HSE06 on r2SCAN geometries run on Si (Fd-3m), Sn on Si's site at the 90° Shockley partial, Burgers vector 1/6⟨112⟩, line along ⟨110⟩, glide plane (111), core structure: glide set, with the double-period reconstruction, one defect per 15.4 Å of line (remark: the same calculation in r2SCAN missed its lab check) finished: dislocation binding energy for a Fermi level 0.09 eV above the valence band maximum, positive if attractive = 0.50 eV, dislocation binding energy for a Fermi level 0.97 eV above the valence band maximum, positive if attractive = 0.50 eV